Simulation summary

CsSrBr3 [Cm] was studied in DFT (PBEsol), where its ΔH<sub>f</sub> equals -2.1 eV per atom.
Within DFT (LDA), a sheet of GeCr2SiTe6 [R3] (1 layer) is found to have a ΔH<sub>f</sub> of 0.0 eV per atom.
Within DFT (PBEsol), AgLi [R-3m, no. 166] (remark: doubtful: it includes the strain energy of another functional's geometry) is found to have a ΔH<sub>f</sub> of -0.1 eV per atom.
Within PW91, TiZrSi<sub>2</sub> [Pmn2<sub>1</sub>, no. 31] (remark: doubtful: it includes the strain energy of another functional's geometry) is found to have a ΔH<sub>f</sub> of -0.8 eV per atom.
MoWN<sub>2</sub> [P6<sub>3</sub>/mmc, no. 194] was studied in PW91 (remark: doubtful: it includes the strain energy of another functional's geometry), where its ΔH<sub>f</sub> equals -0.6 eV per atom.
Within BLYP, AgCrTiS4 [Imma] (remark: doubtful: it includes the strain energy of another functional's geometry) is found to have a ΔH<sub>f</sub> of -0.9 eV per atom.
Within DFT (r2SCAN), Zn<sub>2</sub>Mg<sub>3</sub>CdO<sub>6</sub> [P1, no. 1] (remark: doubtful: it includes the strain energy of another functional's geometry) is found to have a ΔH<sub>f</sub> of -2.2 eV per atom.
Within PET-MAD-S 1.6 (machine-learned potential), CdPbSSe [P3m1, no. 156] is found to have a ΔH<sub>f</sub> of -0.6 eV per atom.